DFT results

film of TiH₂ on Ge(110) by r2SCAN with HSE06 band edges (remark: this method failed its lab check) => electron barrier 0.47 eV, hole barrier 0.18 eV
Fm-3m LaH2(111) on Fm-3m BaSe(100) by r2SCAN+rVV10 with HSE06 band edges (remark: this method failed a lab check: a barrier's change between two metals on one substrate) => electron barrier 0.01 eV, hole barrier 2.66 eV
film of Zr₅Ge₃ on Ga₂AsP(001) by r2SCAN with HSE06 band edges (remark: this method failed its lab check) => electron barrier 0.95 eV, hole barrier 0.86 eV
cubic NdSe(100)/hexagonal InN(112̄0) Schottky contact by r2SCAN+rVV10 with HSE06 band edges (remark: this method failed a lab check: a barrier's change between two metals on one substrate; 4f levels left out) => electron barrier -1.16 eV, hole barrier 1.85 eV